Computed values

1. PbSiO$_{3}$ [#221], F-for-O substitution, site fraction 1/24: GGA-PBE substitutional energy 0.57 eV
2. La$_{2}$Sb [#139], Bi-for-Sb substitution, site fraction 1/10: MACE-MPA-0 (machine-learned potential) substitutional energy 0.49 eV
3. GeSi2 [Cm], As substituting for Ge (site 4 of 4), 1 in 12: GGA-PBEsol (remark: doubtful: it includes the strain energy of another functional's geometry) substitutional energy 0.45 eV
4. chalcopyrite ZnGeP$_{2}$ [#122], As-for-P substitution, site fraction 1/16: GGA-PBEsol substitutional energy 0.22 eV
5. Ti$_{2}$NbMoAl$_{12}$ [#47], Ga-for-Al substitution (site 5 of 6), site fraction 1/24: GGA-PBEsol substitutional energy -0.13 eV
6. YRu$_{3}$AlSi [#187], Sc-for-Y substitution, site fraction 1/6: r²SCAN (remark: doubtful: it includes the strain energy of another functional's geometry) substitutional energy 0.70 eV
7. Ba2PbHfO6 [Fm-3m], Sb substituting for Pb, 1 in 4: r²SCAN substitutional energy -1.11 eV
8. SiGe$_{3}$N$_{4}$O$_{2}$ [#1], Se-for-N substitution (site 2 of 4), site fraction 1/12: PET-OMat-S+D3(BJ) (machine-learned potential) substitutional energy 2.76 eV
9. TiMo3Al3 [R3], V substituting for Ti, 1 in 5: LDA substitutional energy 0.10 eV
10. RuIrO$_{4}$ [#65], P-for-O substitution (next to 2 Ir and 1 Ru), -1.5% biaxial strain in the (100) plane ({110} in the parent tetragonal cell), 1/16 doping: LDA (remark: doubtful: it includes the strain energy of another functional's geometry) substitutional energy 3.60 eV
11. Ge$_{11}$Si [#1], Al-for-Ge substitution (site 3 of 11), site fraction 1/22: GGA-PBEsol (remark: doubtful) substitutional energy 0.36 eV
12. NaCl-type ScP, Y-for-Sc substitution, site fraction 1/16: SevenNet-0 (machine-learned potential) substitutional energy -0.07 eV
13. Sn$_{2}$SeO$_{3}$ [#166], P-for-Se substitution, site fraction 1/4: r²SCAN substitutional energy 2.32 eV
14. TaMoS$_{2}$Se$_{2}$ [#187], Cl-for-S substitution, site fraction 1/8: r2SCAN+D3(BJ) substitutional energy -0.69 eV
15. hexagonal CdS, Sb-for-S substitution, site fraction 1/18: GGA-PBEsol substitutional energy 2.68 eV
16. Ga$_{2}$Al$_{4}$PAs$_{5}$ [#8], Si-for-As substitution (site 1 of 5), site fraction 1/15: PBE+D3(BJ) (remark: doubtful: it includes the strain energy of another functional's geometry) substitutional energy 1.86 eV
17. MoSeTe [P-6m2], As substituting for Se, 1 in 8: PBE+D3(BJ) (remark: doubtful) substitutional energy 1.20 eV
18. TaSiC$_{2}$ [#160], P-for-C substitution (next to 3 Si and 1 Ta), site fraction 1/14: MS2 (remark: doubtful: it includes the strain energy of another functional's geometry) substitutional energy -0.49 eV
19. YSc$_{4}$InN$_{6}$ [#8], Hf-for-Sc substitution (site 3 of 4), site fraction 1/8: revTPSS (remark: doubtful: it includes the strain energy of another functional's geometry) substitutional energy -0.18 eV
20. Ag [Fm-3m], Sn substituting for Ag, 1 in 27: GGA-PBE (remark: doubtful) substitutional energy -0.26 eV
21. WSe2, Mo substituting for W in a sheet, 1 in 12: GGA-PBE (remark: doubtful: it includes the strain energy of another functional's geometry) substitutional energy -0.40 eV
22. Ge [#164], Si substitutional, 1-in-36 doping, with -2% equibiaxial strain parallel to (0001): PET-OMat-S (machine-learned potential) substitutional energy 0.04 eV
23. Ga$_{2}$AlAs$_{2}$Sb [#156], Sn-for-Al substitution, site fraction 1/4: LDA substitutional energy 1.28 eV
24. CdZnSSe [#156], Cl-for-S substitution, site fraction 1/9: PET-MAD-S 1.6 (machine-learned potential) substitutional energy 0.22 eV